Computed values

crystal, symmetry, case, functional, result
Pb2CuWO6, C2/m, -, WC, density of electronic states g(E) within roughly 0.2 eV on either side of the Fermi level 0.429 states/eV per atom; largest on-site spin moment 0.001 μB
C14H8CuAs6O2, P-1, at 3 GPa, SOGGA11, density of electronic states g(E) within roughly 0.4 eV on either side of the Fermi level 0.100 states/eV per atom